Simulation summary

* gaseous Sn(tBu)(NMe2)2, name: (tert-butyl)bis(dimethylamido)tin: binary-encounter-Bethe (BEB) theory on G0W0 levels//ωB97X-D3(BJ) (remark: not checked against measurements) Maxwellian electron-impact ionization rate coefficient at T_e = 2 eV 1.7e-15 m³/s, Maxwellian electron-impact ionization rate coefficient at T_e = 3 eV 1e-14 m³/s, Maxwellian electron-impact ionization rate coefficient at T_e = 5 eV 5.5e-14 m³/s, Maxwellian electron-impact ionization rate coefficient at T_e = 10 eV 2.6e-13 m³/s
* gaseous MoMe6, name: hexamethylmolybdenum: binary-encounter-Bethe (BEB) theory on G0W0 levels//ωB97X-D3(BJ) (remark: not checked against measurements) Maxwellian electron-impact ionization rate coefficient at T_e = 2 eV 9.2e-16 m³/s, Maxwellian electron-impact ionization rate coefficient at T_e = 3 eV 6.9e-15 m³/s, Maxwellian electron-impact ionization rate coefficient at T_e = 5 eV 4.2e-14 m³/s, Maxwellian electron-impact ionization rate coefficient at T_e = 10 eV 2.1e-13 m³/s
* gaseous Ti(OMe)4(OH2), name: aquatetramethoxotitanium: binary-encounter-Bethe (BEB) theory on G0W0 levels//ωB97X-D3(BJ) (remark: not checked against measurements) Maxwellian electron-impact ionization rate coefficient at T_e = 2 eV 5.4e-16 m³/s, Maxwellian electron-impact ionization rate coefficient at T_e = 3 eV 4.6e-15 m³/s, Maxwellian electron-impact ionization rate coefficient at T_e = 5 eV 3.1e-14 m³/s, Maxwellian electron-impact ionization rate coefficient at T_e = 10 eV 1.7e-13 m³/s
* gaseous CoF3, name: cobalt trifluoride: binary-encounter-Bethe (BEB) theory on G0W0 levels//ωB97X-D3(BJ) (remark: not checked against measurements) Maxwellian electron-impact ionization rate coefficient at T_e = 2 eV 1.9e-17 m³/s, Maxwellian electron-impact ionization rate coefficient at T_e = 3 eV 3.1e-16 m³/s, Maxwellian electron-impact ionization rate coefficient at T_e = 5 eV 3.6e-15 m³/s, Maxwellian electron-impact ionization rate coefficient at T_e = 10 eV 2.8e-14 m³/s
* gaseous Ir(CO)2(NO), name: dicarbonyl(nitrosyl)iridium: binary-encounter-Bethe (BEB) theory on G0W0 levels//ωB97X-D3(BJ) (remark: not checked against measurements) Maxwellian electron-impact ionization rate coefficient at T_e = 2 eV 6.2e-16 m³/s, Maxwellian electron-impact ionization rate coefficient at T_e = 3 eV 4.1e-15 m³/s, Maxwellian electron-impact ionization rate coefficient at T_e = 5 eV 2.3e-14 m³/s, Maxwellian electron-impact ionization rate coefficient at T_e = 10 eV 1.1e-13 m³/s
* gaseous Ti(SiMe3)(OMe)3, name: trimethoxo(trimethylsilyl)titanium: binary-encounter-Bethe (BEB) theory on Hartree-Fock orbitals with an ωB97M-V threshold (remark: not checked against measurements) Maxwellian electron-impact ionization rate coefficient at T_e = 2 eV 7.8e-16 m³/s, Maxwellian electron-impact ionization rate coefficient at T_e = 3 eV 5.5e-15 m³/s, Maxwellian electron-impact ionization rate coefficient at T_e = 5 eV 3.4e-14 m³/s, Maxwellian electron-impact ionization rate coefficient at T_e = 10 eV 1.8e-13 m³/s
* gaseous HC3N, name: cyanoacetylene: binary-encounter-Bethe (BEB) theory on G0W0 levels//ωB97X-D3(BJ) (remark: not checked against measurements) Maxwellian electron-impact ionization rate coefficient at T_e = 2 eV 8.7e-17 m³/s, Maxwellian electron-impact ionization rate coefficient at T_e = 3 eV 9.3e-16 m³/s, Maxwellian electron-impact ionization rate coefficient at T_e = 5 eV 7.3e-15 m³/s, Maxwellian electron-impact ionization rate coefficient at T_e = 10 eV 4.3e-14 m³/s
* gaseous Nb(OEt)4, name: tetraethoxoniobium: binary-encounter-Bethe (BEB) theory on G0W0 levels//ωB97X-D3(BJ) (remark: not checked against measurements) Maxwellian electron-impact ionization rate coefficient at T_e = 2 eV 1.3e-15 m³/s, Maxwellian electron-impact ionization rate coefficient at T_e = 3 eV 8.1e-15 m³/s, Maxwellian electron-impact ionization rate coefficient at T_e = 5 eV 4.8e-14 m³/s, Maxwellian electron-impact ionization rate coefficient at T_e = 10 eV 2.5e-13 m³/s
* gaseous NbMe, name: methylniobium: binary-encounter-Bethe (BEB) theory on G0W0 levels//ωB97X-D3(BJ) (remark: not checked against measurements) Maxwellian electron-impact ionization rate coefficient at T_e = 2 eV 2e-15 m³/s, Maxwellian electron-impact ionization rate coefficient at T_e = 3 eV 8.9e-15 m³/s, Maxwellian electron-impact ionization rate coefficient at T_e = 5 eV 3.5e-14 m³/s, Maxwellian electron-impact ionization rate coefficient at T_e = 10 eV 1.2e-13 m³/s
* gaseous Pt(CO)3(CNMe), name: tricarbonyl(methyl isocyanide)platinum: binary-encounter-Bethe (BEB) theory on G0W0 levels//ωB97X-D3(BJ) (remark: not checked against measurements) Maxwellian electron-impact ionization rate coefficient at T_e = 2 eV 9.6e-16 m³/s, Maxwellian electron-impact ionization rate coefficient at T_e = 3 eV 5.9e-15 m³/s, Maxwellian electron-impact ionization rate coefficient at T_e = 5 eV 3.2e-14 m³/s, Maxwellian electron-impact ionization rate coefficient at T_e = 10 eV 1.6e-13 m³/s
* gaseous CoMe(CO), name: carbonyl(methyl)cobalt: binary-encounter-Bethe (BEB) theory on G0W0 levels//ωB97X-D3(BJ) (remark: not checked against measurements) Maxwellian electron-impact ionization rate coefficient at T_e = 2 eV 4.2e-16 m³/s, Maxwellian electron-impact ionization rate coefficient at T_e = 3 eV 2.8e-15 m³/s, Maxwellian electron-impact ionization rate coefficient at T_e = 5 eV 1.6e-14 m³/s, Maxwellian electron-impact ionization rate coefficient at T_e = 10 eV 7.4e-14 m³/s
* gaseous ZrHF3, name: trifluorohydridozirconium: binary-encounter-Bethe (BEB) theory on G0W0 levels//ωB97X-D3(BJ) (remark: not checked against measurements) Maxwellian electron-impact ionization rate coefficient at T_e = 2 eV 6.4e-17 m³/s, Maxwellian electron-impact ionization rate coefficient at T_e = 3 eV 7.3e-16 m³/s, Maxwellian electron-impact ionization rate coefficient at T_e = 5 eV 6.3e-15 m³/s, Maxwellian electron-impact ionization rate coefficient at T_e = 10 eV 4e-14 m³/s
* gaseous IrBr(CO)3, name: bromotricarbonyliridium: binary-encounter-Bethe (BEB) theory on G0W0 levels//ωB97X-D3(BJ) (remark: not checked against measurements) Maxwellian electron-impact ionization rate coefficient at T_e = 2 eV 7.4e-16 m³/s, Maxwellian electron-impact ionization rate coefficient at T_e = 3 eV 5.2e-15 m³/s, Maxwellian electron-impact ionization rate coefficient at T_e = 5 eV 2.9e-14 m³/s, Maxwellian electron-impact ionization rate coefficient at T_e = 10 eV 1.4e-13 m³/s
* gaseous Sn(NHMe)4, name: tetrakis(methylamido)tin: binary-encounter-Bethe (BEB) theory on G0W0 levels//ωB97X-D3(BJ) (remark: not checked against measurements) Maxwellian electron-impact ionization rate coefficient at T_e = 2 eV 1e-15 m³/s, Maxwellian electron-impact ionization rate coefficient at T_e = 3 eV 7e-15 m³/s, Maxwellian electron-impact ionization rate coefficient at T_e = 5 eV 4.1e-14 m³/s, Maxwellian electron-impact ionization rate coefficient at T_e = 10 eV 2e-13 m³/s